## SnH(OH$_{2}$) + H channel of gas-phase SnH$_{2}$(OH$_{2}$) dissociation
B2GP-PLYP-D3(BJ)//ωB97X-D3(BJ) results
remark: not checked against measurements
bond dissociation energy D_0: 2.65 eV

## BH$_{2}$OH* → BH$_{2}$* + OH* on W(110)
harmonic transition-state theory on RPBE//rev-vdW-DF2 results
log10 of the forward rate constant in s⁻¹ at 200 °C: 6.0
log10 of the forward rate constant in s⁻¹ at 300 °C: 7.3
log10 of the forward rate constant in s⁻¹ at 400 °C: 8.2
log10 of the reverse reaction rate per site in s⁻¹ at unit coverages and 300 °C: 5.3
log10 of the reactive sticking probability at 300 °C: 0.0

## adsorbate-free Cu(111), one impact of a neutral 5 eV Cl atom, perpendicular incidence, nominal impact point 0.1 Å from the topmost Cu, incidence axis 0.10 Å from Cu in the top layer and 1.36 Å from Cu 2.1 Å below that layer, T$_{s}$ = 0 K, evaluated at the projectile's force maximum
PBEsol on r2SCAN geometries results
remark: not checked against measurements; one trajectory, not a mean
potential energy with respect to the substrate at rest and the projectile at infinite separation: 2.25 eV

## LaF3(0001), ligand transfer F* + AlCl(CH3)2 → CH3* + AlFCl(CH3), which hands CH3 to a top La atom (originally bonded to 9 F), 1.33 nm² cell
ωB97M-V//r2SCAN+rVV10 results
remark: r2SCAN+rVV10 missed its lab check on barriers; a higher saddle may lie on the way; a lower path may exist
activation energy E$_{a}$, referenced to the adsorbed state: 2.26 eV
ΔE$_{TS}$ (relative to the separated reactants): 0.34 eV
barrier for the reverse step, starting from an intermediate: 0.21 eV
overall activation energy with desorption included, taken as the largest climb from any state to a later one: 2.96 eV